KCuZrTe2Se (Cmcm)
functional: DFT-HSE06
calculated least direct gap: 0.34 eV
calculated band gap with spin-orbit coupling: 0.21 eV
calculated least direct gap with spin-orbit coupling: 0.21 eV

PaPtKS₃ (Cmcm)
functional: DFT-HSE06
calculated least direct gap: 1.44 eV
calculated band gap with spin-orbit coupling: 1.27 eV
calculated least direct gap with spin-orbit coupling: 1.33 eV

Tl2Pb3I8 (C2/m)
functional: r²SCAN+rVV10
calculated least direct gap: 2.80 eV
calculated band gap with spin-orbit coupling: 2.13 eV

C₂H₁₀Cl₂N₂O (P2₁/c)
functional: DFT-HSE06
calculated least direct gap: 6.95 eV
calculated band gap with spin-orbit coupling: 6.94 eV

CuKTe (P6̄m2)
functional: DFT-HSE06
calculated least direct gap: 1.77 eV
calculated band gap with spin-orbit coupling: 1.44 eV
calculated least direct gap with spin-orbit coupling: 1.60 eV

PuB4O8 (C2/c)
functional: DFT-HSE06
calculated least direct gap: 3.02 eV

VBiEu₂O₆ (Cmc2₁)
functional: DFT-HSE06
calculated least direct gap: 1.07 eV
calculated band gap with spin-orbit coupling: 1.00 eV

VHf₂NaF₁₁ (C2/m)
functional: DFT-HSE06
calculated least direct gap: 4.06 eV
calculated band gap with spin-orbit coupling: 4.03 eV

Lu₂Li₄O₅ (Cmmm)
functional: DFT-HSE06
calculated least direct gap: 4.42 eV
calculated band gap with spin-orbit coupling: 4.37 eV
calculated least direct gap with spin-orbit coupling: 4.37 eV

RbBa2TaO5 (Immm)
functional: DFT-HSE06
calculated least direct gap: 4.83 eV
calculated band gap with spin-orbit coupling: 4.78 eV
calculated least direct gap with spin-orbit coupling: 4.83 eV

InNa₂KCl₄ (P2/m)
functional: DFT-HSE06
calculated least direct gap: 3.84 eV
calculated band gap with spin-orbit coupling: 3.61 eV

TbNiSO₇H₃ (Pnma)
functional: DFT-HSE06
remark: 4f levels left out
calculated least direct gap: 5.68 eV